{"formula": "α-cristobalite SiO2(101) with 4.9 single silanols per nm²", "case": "band of the Si-O stretch of OH bonded to Si (mixed with the bend of OH bonded to Si; the lower in wavenumber of 2 such; 2 modes per cell) at the reacting site after the step O-H* + SiMe3(OEt) → O-SiMe2(OEt)* + CH4, 1.6 nm² cell", "xc": "r2SCAN+rVV10", "remark": "not checked against measurements; the product may have lower forms", "absolute IR intensity A per cell (E-field perpendicular to the surface) [km/mol]": 210}